Relaxed structures from a DFT study of the aqueous cleavage of the Sn-O bond of Sn(OH)F2-OSn(OH)3 (a cluster model of SnO2) by HF with H3O⁺; 3 further explicit waters, its parts already together

They can include metastable forms and fragments. Learned potentials proposed many of the starting structures.

The reactants' complex (3 F, 14 H, 9 O and 2 Sn atoms, charge +1, singlet), relaxed in B3LYP-D4 in a continuum of water:
28
pbc="F F F"
O 3.669 1.157 0.99
Sn 1.94 0.733 0.141
O 1.051 2.547 0.392
O 1.276 0.584 -1.732
O 0.429 -0.278 1.14
Sn -0.846 -1.845 0.44
O 0.798 -2.81 -0.209
F -0.85 -2.631 2.253
F -2.216 -3.096 -0.247
F -1.11 3.203 -0.405
O -2.409 -0.542 1.17
O -1.003 -0.75 -1.412
O -2.766 1.139 -0.785
O 2.816 -1.241 -0.125
H 3.695 2.089 1.268
H -0.185 2.905 -0.057
H 1.886 0.086 -2.304
H 0.657 -3.262 -1.057
H -0.008 0.277 1.811
H -3.607 1.382 -1.2
H 1.272 2.988 1.23
H -2.706 0.166 0.513
H -1.712 -0.045 -1.385
H -0.153 -0.266 -1.656
H -2.24 1.966 -0.669
H -3.204 -0.985 1.515
H 3.438 -1.511 0.573
H 2.088 -1.961 -0.191

The products' complex (3 F, 14 H, 9 O and 2 Sn atoms, charge +1, singlet), relaxed in B3LYP-D4 in a continuum of water:
28
pbc="F F F"
O -2.518 -0.206 -0.633
Sn -1.601 -0.131 1.194
O -0.236 0.145 2.909
O -3.039 -0.422 2.516
O -0.968 1.734 0.781
Sn 1.188 0.386 -2.321
O 1.27 1.258 -0.403
F 1.156 -0.455 -4.113
F 3.135 0.069 -2.14
F 1.354 2.202 -3.088
O 0.749 -1.523 -1.515
O -0.917 0.613 -2.4
O 2.192 0.033 1.77
O -0.454 -1.709 0.69
H -2.888 -1.078 -0.846
H 0.72 0.108 2.61
H -3.889 -0.583 2.072
H 1.719 0.739 0.328
H -1.569 2.168 0.15
H -0.332 -0.51 3.623
H 1.485 -2.159 -1.534
H 2.935 0.493 2.195
H -1.223 1.505 -2.639
H -1.573 0.237 -1.672
H 0.279 -1.596 -0.588
H 0.382 1.552 0.003
H 2.489 -0.885 1.655
H 0.155 -1.985 1.396

An intermediate (3 F, 14 H, 9 O and 2 Sn atoms, charge +1, singlet), relaxed in B3LYP-D4 in a continuum of water:
28
pbc="F F F"
O -0.488 1.165 -3.206
Sn 0.088 0.499 -1.423
O 2.003 1.563 -1.633
O 0.935 -1.308 -1.765
O 0.748 0.253 0.542
Sn 0.468 -1.276 1.984
O -1.397 -1.602 1.246
F 0.34 -2.767 3.287
F 2.336 -0.94 2.564
F -0.23 0.15 3.213
O 1.211 -2.618 0.447
O -0.668 2.333 -0.611
O -1.516 2.167 1.81
O -1.775 -0.425 -0.927
H -0.256 0.534 -3.907
H 2.233 1.818 -2.546
H 0.529 -1.783 -2.508
H -1.614 -2.548 1.202
H 1.123 1.062 0.93
H -2.462 1.96 1.859
H 2.783 1.113 -1.262
H 2.126 -2.928 0.563
H -1.32 2.802 -1.161
H -1.038 2.268 0.348
H -1.068 1.455 2.318
H 1.146 -2.191 -0.482
H -2.531 0.185 -0.866
H -1.705 -0.943 -0.018

The products' complex (3 F, 14 H, 9 O and 2 Sn atoms, charge +1, singlet), relaxed in B3LYP-D4 in a continuum of water:
28
pbc="F F F"
O 0.097 -1.505 -1.071
Sn -1.004 0.207 -1.273
O -0.266 0.499 -3.373
O -1.988 2.201 -1.573
O 0.591 1.355 -0.747
Sn 1.655 -0.712 2.551
O -0.436 -0.918 2.412
F 1.467 0.285 4.253
F 1.692 -2.466 3.47
F 3.63 -0.55 2.557
O 1.485 1.145 1.562
O -2.58 -0.571 -2.233
O 1.82 -1.654 0.679
O -1.745 0.186 0.631
H -0.423 -2.32 -1.159
H -0.73 -0.034 -4.043
H -1.385 2.948 -1.738
H -0.985 -0.424 1.636
H 1.33 1.332 -1.377
H 0.686 0.347 -3.516
H 1.046 -1.584 -0.069
H 1.096 1.209 0.578
H -3.309 -0.722 -1.61
H 1.098 1.865 2.09
H 2.682 -1.552 0.24
H -2.658 2.224 -2.28
H -0.764 -1.832 2.479
H -2.102 1.04 0.924

The reactants' complex (3 F, 14 H, 9 O and 2 Sn atoms, charge +1, singlet), relaxed in B3LYP-D4 in a continuum of water:
28
pbc="F F F"
O 2.252 1.267 1.683
Sn 1.409 0.744 -0.269
O 0.22 2.517 -0.086
O 0.387 0.349 -2.111
O -0.162 -0.011 0.885
Sn -1.58 -1.537 0.527
O 0.152 -2.819 0.355
F -1.653 -1.781 2.491
F -2.844 -3.048 0.323
F -2.195 2.149 -0.098
O -3.042 -0.005 0.575
O -1.456 -1.224 -1.473
O 2.935 1.76 -1.042
O 2.065 -1.173 -0.203
H 2.131 0.61 2.394
H 0.453 3.236 -0.698
H 0.03 1.14 -2.551
H 0.365 -3.355 1.139
H -0.447 0.591 1.594
H 2.966 1.663 -2.008
H -0.823 2.372 -0.112
H -2.671 0.967 0.288
H -0.411 -0.307 -1.945
H -1.427 -2.057 -1.971
H 3.195 1.515 1.689
H -3.521 0.093 1.416
H 2.687 -1.392 -0.916
H 0.985 -2.264 0.125
